(100) hafnium titanate surface (I-4m2), slab thickness = 5.8 Å | MACE-MPA-0 (machine-learned potential) | E<sub>surf</sub> 0.8 J m⁻²
(001) titania surface (Pnma), slab thickness = 4.5 Å | CHGNet 0.3.0 (machine-learned potential) | E<sub>surf</sub> 0.7 J m⁻² [measured: TiO2 (rutile, P42/mnm): mean surface energy = 2.2 J/m² (calorimetry)]
HfTiN (Pmn21), (100) surface, 7.8 Å film | AM05 (remark: doubtful: it includes the strain energy of another functional's geometry) | E<sub>surf</sub> 2.8 J m⁻²
CuInSe2 (P3m1), (11-20) surface, 8.1 Å film | PBEsol | E<sub>surf</sub> 0.3 J m⁻²
(11-20) CdScInO<sub>4</sub> surface (R3m), slab thickness = 7.0 Å | SevenNet-l3i5 (machine-learned potential) | E<sub>surf</sub> 0.9 J m⁻²
(0001) α-quartz germania surface, slab thickness = 5.7 Å | rigid-ion Morse (force field) | E<sub>surf</sub> 2.3 J m⁻²
(11-20) Pb<sub>2</sub>SSe surface (R-3m), slab thickness = 4.3 Å | MACE-MPA-0 (machine-learned potential) | E<sub>surf</sub> 0.2 J m⁻²
(11-20) NiHg<sub>2</sub>CdPb<sub>2</sub> surface (R-3m), slab thickness = 7.0 Å | PBEsol | E<sub>surf</sub> 0.5 J m⁻²